DFT results

According to DFT (r2SCAN), the V_Si–I complex in titanium disilicide (Cmcm, #63) (most stable Si vacancy site, I with 4 Ti and 8 Si neighbors) has an energy quantum of the softest of the three localised iodine vibrations with the host held fixed of 21 meV, a ħω_2 of I in the frozen host (ω1 ≤ ω2 ≤ ω3) of 22 meV and an energy of the highest of the three local vibrational modes of I in a frozen host lattice of 22 meV.